DFT results

Within r2SCAN meta-GGA, Ti5Fe4Ir (P4/mmm) is found to have an energy of formation of -0.39 eV/atom.
monoclinic Au$_4$Ba$_3$Sb$_2$ (C2/m, No. 12) was studied in r2SCAN+rVV10, where its energy of formation equals -0.92 eV/atom.
Within r2SCAN+U, triclinic VMgP$_2$O$_7$ (P$\bar{1}$, No. 2) is found to have an energy of formation of -2.66 eV/atom.
Within r2SCAN meta-GGA, orthorhombic Ir$_3$Rh$_2$Nb$_3$ (Immm, No. 71) is found to have an energy of formation of -0.54 eV/atom.
orthorhombic SrNaPO$_4$ (Pnma, No. 62) was studied in r2SCAN meta-GGA, where its energy of formation equals -2.86 eV/atom.
Within r2SCAN meta-GGA, tetragonal Tl$_2$Pd (I4/mcm, No. 140) is found to have an energy of formation of -0.17 eV/atom.
Within r2SCAN meta-GGA, tetragonal GaPt$_3$Sr$_2$Ge$_4$ (P$\bar{4}$m2, No. 115) is found to have an energy of formation of -0.76 eV/atom.
Na3Nd2ErTe6 (C2/m) was studied in r2SCAN+rVV10, where its energy of formation equals -1.57 eV/atom.
Within r2SCAN+U, Zn2CoAsO6 (C2/c) is found to have an energy of formation of -1.53 eV/atom.
monoclinic Ir$_2$PtNa$_2$Se$_6$ (C2/m, No. 12) was studied in r2SCAN meta-GGA, where its energy of formation equals -0.66 eV/atom.
monoclinic SnPd$_3$Sb (Cm, No. 8) was studied in r2SCAN meta-GGA, where its energy of formation equals -0.41 eV/atom.
monoclinic RbCs$_2$Ge$_2$Br$_7$ (C2/m, No. 12) was studied in r2SCAN+rVV10, where its energy of formation equals -1.34 eV/atom.
Within r2SCAN meta-GGA, tetragonal Pd$_9$NbHf$_2$ (P4/mmm, No. 123) is found to have an energy of formation of -0.67 eV/atom.
Within r2SCAN meta-GGA, tetragonal Pt$_7$V (I4/mmm, No. 139) is found to have an energy of formation of -0.30 eV/atom.
orthorhombic Sn$_2$CoY (Immm, No. 71) was studied in r2SCAN meta-GGA, where its energy of formation equals -0.40 eV/atom.
telluronevskite (Bi3TeSe2) (P-3m1) was studied in r2SCAN+rVV10, where its energy of formation equals -0.32 eV/atom.
Within r2SCAN meta-GGA, tetragonal CrMoW$_2$ (P4/mmm, No. 123) is found to have an energy of formation of 0.10 eV/atom.
Within r2SCAN+rVV10, trigonal Cd$_2$BaSb$_2$ (P$\bar{3}$m1, No. 164) is found to have an energy of formation of -0.68 eV/atom.
Within r2SCAN+rVV10, monoclinic La$_6$GeAs$_5$ (C2/m, No. 12) is found to have an energy of formation of -1.63 eV/atom.
Within r2SCAN meta-GGA, tetragonal Al$_3$Rh$_2$ (I4/mmm, No. 139) is found to have an energy of formation of -0.93 eV/atom.
triclinic V$_3$Ba$_2$F$_{12}$ (P$\bar{1}$, No. 2) was studied in r2SCAN+U, where its energy of formation equals -3.56 eV/atom.
orthorhombic GaNiNd (Pnma, No. 62) was studied in r2SCAN meta-GGA, where its energy of formation equals -0.58 eV/atom.
tetragonal Al$_4$V$_2$Zr (I4/mmm, No. 139) was studied in r2SCAN meta-GGA, where its energy of formation equals -0.47 eV/atom.
tetragonal MnNa$_2$Ge$_2$Se$_6$ (I4/mcm, No. 140) was studied in r2SCAN+rVV10, where its energy of formation equals -0.74 eV/atom.